Simulation summary

zincblende SiC, F_C, net charge +3 e | DFT-r2SCAN | distance of the fluorine atom from its nominal lattice position: 0.20 angstrom
corundum (Al2O3), F_O, relaxed off-site F, interstitial–vacancy-like configuration, defect charge -1 | DFT-r2SCAN | distance of the fluorine atom from its nominal lattice position: 1.15 angstrom